formula & symmetry & case & functional & result \\
\hline
tetragonal Cu2InMnSe4 & I-42m & Co_Mn center, 1 of 4 replaced & PBEsol+DMFT & largest screened d-shell local moment in the paramagnetic phase 4.382 Bohr magnetons; maximum equal-time d-shell moment 4.442 Bohr magnetons \\
Al$_3$Ca$_3$NiSi$_2$ & #189 & - & PBEsol+DMFT & largest screened d-shell local moment in the paramagnetic phase 0.027 Bohr magnetons; maximum equal-time d-shell moment 0.970 Bohr magnetons; quasi-particle mass in units of the bare band mass 1.035 \\
AuCr$_4$InS$_8$ & #216 & neutral chromium vacancy, 28-atom supercell & PBEsol+DMFT & largest screened d-shell local moment in the paramagnetic phase 3.114 Bohr magnetons; maximum equal-time d-shell moment 3.328 Bohr magnetons \\
FeNTi$_3$ & #63 & - & PBEsol+DMFT & largest screened d-shell local moment in the paramagnetic phase 0.166 Bohr magnetons; maximum equal-time d-shell moment 1.765 Bohr magnetons; quasi-particle mass in units of the bare band mass 1.237 \\
CoHfInRh & #119 & iron replacing rhodium, 1 of 8 replaced & PBEsol+DMFT & largest screened d-shell local moment in the paramagnetic phase 0.667 Bohr magnetons; maximum equal-time d-shell moment 1.796 Bohr magnetons \\
Co$_2$IrPt & #129 & (100)-oriented surface, film thickness 5.6 Å & PBEsol+DMFT & largest screened d-shell local moment in the paramagnetic phase 1.360 Bohr magnetons; maximum equal-time d-shell moment 1.817 Bohr magnetons; quasi-particle mass in units of the bare band mass 2.328 \\
CoNi$_2$Si$_4$V$_2$ & #156 & neutral nickel vacancy (next to 7 Si and 1 V), 36-atom supercell & PBEsol+DMFT & largest screened d-shell local moment in the paramagnetic phase 1.334 Bohr magnetons; maximum equal-time d-shell moment 2.271 Bohr magnetons \\
Mo$_2$O$_{10}$TiV & #75 & - & PBEsol+DMFT & largest screened d-shell local moment in the paramagnetic phase 0.946 Bohr magnetons; maximum equal-time d-shell moment 1.613 Bohr magnetons \\